Task: estimate the transition-state theory on optB88-vdW//r²SCAN+rVV10 result for the reaction O-H* + Hf(OiPr)4 → O-Hf(OiPr)3* + iPrOH (Hf(OiPr)4 = tetraisopropoxohafnium) at a full inhibitor layer of (dimethylamino)trimethylsilane (bound by SiMe3(NMe2) + H* → SiC3H9* + C2H7N; 2.8 per nm²) on amorphous SiO₂ with 4.1×10¹⁴ OH/cm² (1.45 nm² cell, gas at 10 Pa) (remark: not checked against measurements; one patch of a glass that a learned potential made; the slab has a lower form; with estimated vibrations).
Answer: Arrhenius activation energy of the surface reaction starting from the adsorbed state at 250 °C 1.25 eV, log10 of the forward rate constant from the adsorbed state (s⁻¹) at 250 °C -2.5, decadic logarithm of the reverse reaction rate constant, k in s⁻¹, at 250 °C 10.4 and log10 γ (γ = reaction probability per collision) at 250 °C -12.1